## BaMoO4 (I41/a), at 16 GPa
PET-MAD-S 1.6 (machine-learned potential) results
Voigt–Reuss–Hill shear modulus: 18.54 GPa
isotropic Young's modulus in the Voigt–Reuss–Hill (VRH) scheme: 52.93 GPa
elastic modulus C11: 166.5 GPa
elastic modulus C12: 148.3 GPa
elastic modulus C13: 95.99 GPa
elastic modulus C33: 126.8 GPa